First-principles data

| Crystal | Symmetry | System | Functional | Longest Se bond length in the first coordination shell [Å] | Relative change in the (010) interplanar spacing [%] |
|---|---|---|---|---|---|
| C₄H₈N₂O₂Se | P-1 | +1% biaxial strain in the (010) plane | HSE06+D3 | 1.931 | -0.730 |